DFT results

r²SCAN-D4/SMD//B3LYP-D4 predicts that the aqueous cleavage of the B-O bond of [B(OH)F2-OSiH3]⁻ (a cluster model of borosilicate glass) by water (helped by H3PO4) (dissociative route in 1 M etchant with 3 extra explicit solvent waters) (remark: this method missed its lab check; no saddle was found, so a constrained structure stands in for it; in ωB97M-V/SMD it lies below a neighboring minimum, so is no barrier from that side) has a Gibbs free energy of TS2 (B–O bond formation) relative to the separated reactants at 25 °C of 45.3 kJ mol⁻¹. PBE0-D3(BJ)/SMD//B3LYP-D4 predicts that the aqueous cleavage of the Si-O bond of Si(OH)3-OGe(OH)3 (a cluster model of SiGe's oxide) by HF with H3O⁺ (3 further explicit waters, etchant at 1 mol/L, its parts already together, associative path) (remark: this method missed its lab check; in ωB97M-V/SMD it lies below a neighboring minimum, so is no barrier from that side) has a ΔG(separated reactants → TS2) at 25 °C (H transfer) of 25.4 kJ mol⁻¹. ωB97M-V/SMD//B3LYP-D4 gives the reaction in water in which HF, acting with acetic acid, cleaves the Si–O bond of a Si(OSiH₃)₂(OH)-OSiH₃ cluster used to model SiO₂ (extra explicit H2O: 3, etchant: 1 mol/L, preassociated, mechanism: associative) (remark: this method missed its lab check; in ωB97M-V/SMD it lies below a neighboring minimum, so is no barrier from that side) a ΔG(separated reactants → TS2) at 25 °C (H transfer) of 41.5 kJ mol⁻¹ and a Gibbs energy ΔG of the Si–O bond-breaking transition state TS3 at 25 °C referenced to infinitely separated reactants of 39.9 kJ mol⁻¹. r²SCAN-D4/SMD//B3LYP-D4 gives the aqueous-phase reaction SiH(GeH₃)₂-SiH₃ + HF₂⁻ (Si–Si cleavage, SiGe cluster model) (3 added explicit waters, c(etchant) = 1 mol/L, along the associative path) (remark: this method missed its lab check; no saddle was found, so a constrained structure stands in for it) a Gibbs energy change from the separated reactants to transition state 2 (Si–Si bond scission) at 25 °C of 116.8 kJ mol⁻¹. ωB97M-V/C-PCM//B3LYP-D4 gives the NbO(OH)₂-NHNbO(OH)₂ + H₂O₂ reaction (aq, Nb–N cleavage, O–O retained, cluster model of oxidized Nb nitride surface) (3 additional explicit water molecules, 1 M etchant, pathway in which the metal first binds the incoming group) (remark: this method missed its lab check; in ωB97M-V/SMD it lies below a neighboring minimum, so is no barrier from that side; includes the metal's uptake of water; the metal may hold too few waters; forms with a further bridge, which can be much lower, were left out) a ΔG(separated reactants → TS2) at 25 °C (H transfer) of -58.0 kJ mol⁻¹. PBE0-D3(BJ)/SMD//B3LYP-D4 predicts that the aqueous cleavage of the Si-H bond of SiH(SiH3)2-H (a cluster model of silicon) by two HF (extra explicit H2O: 3, etchant: 1 mol/L, preassociated, mechanism: associative) (remark: this method missed its lab check; in ωB97M-V/SMD it lies below a neighboring minimum, so is no barrier from that side) has a free energy of the Si–H cleavage/H-transfer transition state TS2 at 25 °C relative to the reactants at infinite separation of 87.9 kJ mol⁻¹. PBE0-D3(BJ)/SMD//B3LYP-D4 gives water-induced In–P bond scission in aqueous In(OH)₂(H₂O)-PH₂ (a molecular model of InP) (1 further explicit water, in pure water, hydrolysis) (remark: this method missed its lab check; in ωB97M-V/SMD it lies below a neighboring minimum, so is no barrier from that side; includes the metal's uptake of water; the metal may hold too few waters) a Gibbs free energy of TS2 (In–P bond cleavage) relative to the separated reactants at 25 °C of 54.4 kJ mol⁻¹. LC-ωPBE-D3(BJ)/SMD//B3LYP-D4 gives the breaking of the Si-O bond of Si(OH)₃-OH with HF as the aqueous etchant (3 added explicit waters, c(etchant) = 1 mol/L, along the associative path) (remark: this method missed its lab check; in ωB97M-V/SMD it lies below a neighboring minimum, so is no barrier from that side) a ΔG(separated reactants → TS2) at 25 °C (H transfer) of 31.6 kJ mol⁻¹. DLPNO-CCSD(T)/CBS//B3LYP-D4 plus ωB97M-V/SMD solvation predicts that the cleavage of the Si–Ge bond by aqueous OH⁻ in the SiH₂(GeH₃)-GeH₃ cluster model of SiGe (3 added explicit waters, c(etchant) = 1 mol/L, along the associative path) (remark: this method missed its lab check; no saddle was found, so a constrained structure stands in for it; in ωB97M-V/SMD it lies below a neighboring minimum, so is no barrier from that side) has a Gibbs free energy of TS2 (Si–Ge bond cleavage) relative to the separated reactants at 25 °C of 28.6 kJ mol⁻¹. ωB97M-V/C-PCM//B3LYP-D4 gives aqueous-phase B–F bond cleavage in [B(OH)F₂-F]⁻ by H2O with assistance from HF (dissociative route in 1 M etchant with 3 extra explicit solvent waters) (remark: this method missed its lab check; no saddle was found, so a constrained structure stands in for it) a Gibbs free energy of TS2 (B–O bond formation) relative to the separated reactants at 25 °C of 82.5 kJ mol⁻¹. ωB97M-V/SMD//B3LYP-D4 gives the aqueous oxidation of the Si-C bond of Si(OSiH3)3-CH3 (a cluster model of a low-k organosilicate) by H2SO5 (3 further explicit waters, etchant at 1 mol/L, its parts already together, multistep oxidation) (remark: this method missed its lab check; probably too high, as this functional overestimates saddles with a long O-O bond) a Gibbs energy of the second transition state relative to the separated reactants (C-O forms, Si-C breaks, O-O breaks and H transfer, 25 °C) of 173.3 kJ/mol. ωB97M-V/C-PCM//B3LYP-D4 gives the aqueous reaction Si(NH₂)(OH)₂-NHSiH₃ + HF₂⁻ (Si–N scission, SiN_x cluster model) (3 added explicit waters, c(etchant) = 1 mol/L, along the associative path) (remark: this method missed its lab check; in ωB97M-V/SMD it lies below a neighboring minimum, so is no barrier from that side) a ΔG(separated reactants → TS2) at 25 °C (H transfer) of 35.5 kJ mol⁻¹ and a Gibbs free energy of TS3 (H transfer) relative to the separated reactants at 25 °C of 32.2 kJ mol⁻¹.